DFT results

1. ScInGaN3 (Cm), Ti substituting for Sc (site 1 of 2), 1 in 6: r²SCAN lattice constant a 12.28 Å, lattice constant b 3.408 Å, lattice constant c 8.069 Å, mean distance from the doped site to its 4 nearest neighbours 1.946 Å, change in volume per atom -0.249 %
2. ordered Sn<sub>0.5</sub>Ge<sub>0.5</sub>O<sub>2</sub> (Cmmm), gallium incorporated on the germanium sublattice (GaGe), 1/8 substitution: r²SCAN lattice constant a 6.450 Å, lattice constant b 6.550 Å, lattice constant c 3.051 Å, mean distance from the doped site to its 6 nearest neighbours 1.988 Å, change in volume per atom 0.691 %
3. gallium(II) sulfide (R-3m), iron incorporated on the gallium sublattice (FeGa), 1/14 substitution: r2SCAN+rVV10 lattice constant a 3.599 Å, lattice constant c 23.15 Å, mean distance from the doped site to its 4 nearest neighbours 2.341 Å, change in volume per atom 0.141 %
4. wurtzite gallium phosphide (P6<sub>3</sub>mc), bismuth incorporated on the gallium sublattice (BiGa), with 4.17% bismuth: HSE06 lattice constant a 3.886 Å, lattice constant c 6.373 Å, mean distance from the doped site to its 4 nearest neighbours 2.709 Å, change in volume per atom 2.099 %
5. ordered CdS<sub>0.6</sub>Te<sub>0.4</sub> (R3m): HSE06 lattice constant a 4.347 Å, lattice constant c 53.47 Å, density 5.201 g/cm³, mean distance to the nearest neighbour 2.621 Å, shortest distance between two atoms 2.537 Å
6. Ni<sub>3</sub>AgCu<sub>4</sub> (Pmm2): r²SCAN lattice constant a 2.574 Å, lattice constant b 7.129 Å, lattice constant c 5.137 Å
7. NbNiAl<sub>2</sub> (I-4m2): r²SCAN lattice constant a 3.785 Å, lattice constant c 8.115 Å
8. geikielite (MgTiO3) (R-3), In substituting for Mg, 1 in 8: r²SCAN lattice constant a 5.083 Å, lattice constant c 13.96 Å, mean distance from the doped site to its 6 nearest neighbours 2.164 Å, change in volume per atom 1.746 %